LiSbZr in P4/nmm, (112) face by DFT (r2SCAN) => E_vac − E_F 3.38 eV
TaV3C in Pnma, (103) surface by DFT-PBEsol => E_vac − E_F 4.28 eV